DFT results

InGaAl2O6 [Cm] (-1.5% biaxial strain in the (100) plane) was studied in SevenNet-l3i5 (machine-learned potential), where its V/N equals 11 A^3/atom.